DFT results

When PbFCl-type LaSeF is calculated with DFT-LDA, the lowest ω_opt(Γ) (< 0 if imaginary) is 85.54 1/cm.
When AgCuAl2S2Te2 (C2) is calculated with DFT (PBEsol), the lowest ω_opt(Γ) (< 0 if imaginary) is 30.30 1/cm.
We ran DFT (PBEsol) on hexagonal Mg3BN3 (+3% uniaxial deformation along [1-100], cell otherwise fixed) and found that its lowest ω_opt(Γ) (< 0 if imaginary) is 49.94 1/cm.
We ran PET-MAD-S 1.6 (machine-learned potential) on Ti3IrAgIn3 (P-6) and found that its lowest ω_opt(Γ) (< 0 if imaginary) is 73.52 1/cm.
We ran PET-OMat-S (machine-learned potential) on Ba2CdBi2 (Cmc2_1) and found that its lowest ω_opt(Γ) (< 0 if imaginary) is 36.56 1/cm.
We ran DFT-LDA on In2Al3P5 (I-4m2) and found that its lowest ω_opt(Γ) (< 0 if imaginary) is 58.99 1/cm.
We ran DFT (PBEsol) on Ca3Zn5S5Se3 (P3m1) and found that its lowest ω_opt(Γ) (< 0 if imaginary) is -27.74 1/cm.
We ran PET-OMat-S (machine-learned potential) on YCo3B2 (P6/mmm) and found that its lowest ω_opt(Γ) (< 0 if imaginary) is 161.4 1/cm.